{"compound": "Sr2CdHg", "space_group": "Fm-3m", "method": "WC", "remark": "doubtful: it includes the strain energy of another functional's geometry", "energy of mixing from SrCd and SrHg in the Pm-3m structure [meV/atom]": 3.880}